fluorine-passivated α-Al2O3(0001) with 15.3 fluorine atoms per nm², ligand transfer F* + GeCl4 → Cl* + GeFCl3, which hands Cl to a top Al atom (originally bonded to 3 O and 3 F), A = 1.37 nm² per surface cell by HSE06-D3(BJ)//r2SCAN+rVV10 (remark: not checked against measurements; a surface atom is also pulled from its site; the product has a lower form) -> reaction energy from the separated reactants to the separated products 2.87 eV, ΔE_des of the gaseous product 0.73 eV
wz-GaN:Li,Zr with 4.17% Li and 8.33% Zr as percentages of all cation sites, zero external stress, random alloy modelled by one Ga42Zr4Li2N48 SQS, no domain walls by r2SCAN+rVV10 -> clamped-ion e33 -0.90 C/m², ionic contribution to the piezoelectric coefficient e33 1.99 C/m², elastic stiffness coefficient C33, clamped-ion contribution 425 GPa
a-InGaZnO (In:Ga:Zn = 3:1:2), O atom (bonded to 2 In and 1 Ga; 3.13 Å from the defect) at an O vacancy holding one H (charge +1; as H on metal; the missing O was bonded to 2 In and 2 Zn; nearest metals Zn at 1.8 Å, In at 2.1 Å, In at 2.5 Å, Zn at 2.6 Å and In at 3.1 Å) by r2SCAN (remark: such values missed their lab check; a learned potential made the glass) -> ¹⁷O NMR quadrupolar coupling parameter C_Q 5.44 MHz, EFG asymmetry parameter η 0.45
reaction Ti(N(CH3)2)2(NH)Cl* → Ti(N(CH3)2)2Cl* + NH* on N/Ti-terminated TiN(100) by harmonic transition-state theory on rev-vdW-DF2 (remark: this method missed its lab check on barriers) -> log10 of the forward rate constant in s⁻¹ at 200 °C -14.7, log10 of the forward rate constant in s⁻¹ at 300 °C -9.7, log10 of the forward rate constant in s⁻¹ at 400 °C -6.2, log10 kb (s⁻¹ per site, unit coverages) at 300 °C 7.2